1. a-InGaZnO4, O atom (neighbours Ga at 1.86 Å (which has 4 O), Zn at 1.97 Å (3 O), In at 2.06 Å (5 O); 2.23 Å from the defect) at an O vacancy (charge 0; the missing O was bonded to 2 Ga and 1 Zn; nearest metals In at 2.1 Å, Zn at 2.1 Å, Ga at 2.2 Å, Ga at 2.9 Å and In at 3.2 Å): LAK ΔSCF on r2SCAN geometries (remark: not checked against measurements; a learned potential made the glass) XPS chemical shift ΔEb of the O 1s level relative to its mean in the defect-free film 0.13 eV
2. m-phase HfO2(001) on an amorphous SiO2 layer, O atom (bonded to 1 Si at 1.66 Å and 2 Hf at 2.16 to 2.35 Å; 3.1 Å from the defect's centre; 0.4 Å into the monoclinic HfO2 from the interface) at an O vacancy (charge +2; 1.8 Å into the monoclinic HfO2 from the interface) in a stack: HSE06 ΔSCF (remark: atoms' shifts narrowly missed their lab check; one small model of the interface; atoms move off their sites) O 1s binding energy shift with respect to the average peak position within the monoclinic HfO2 without the defect 1.54 eV
3. hydroxylated monoclinic HfO2(-111), with 2.3 terminal OH and 2.3 bridging OH per nm², O atom (bonded to H and S; donating an H bond to O) of intact adsorbed MeSO3H, coverage 0.76 per nm²: PBEsol ΔSCF on r2SCAN+rVV10 geometries (remark: not checked against measurements; at best metastable, as a reacted form is lower) core-level O 1s binding-energy shift (relative to O bonded to H and S in gaseous MeSO3H) -0.56 eV
4. alpha-quartz GeO2 in P3121, S_O, charge 0, atom: O with 2 Ge at 1.75 Å, 3.0 Å from the defect: r2SCAN ΔSCF (remark: such values missed their lab check) O 1s core-level shift relative to the perfect crystal -0.23 eV, initial-state contribution to the O 1s core-level shift relative to the perfect crystal -0.17 eV, ΔEB(O 1s) due to final-state effects (vs. the pristine host) -0.06 eV